Computed values

La₄BiSb₃ (space group Pm3̄m), [001] axis strained uniaxially by -2.25% by r2SCAN → energy relative to the unstrained cell 7.854 meV/atom, uniaxial stress, positive in tension -3.272 GPa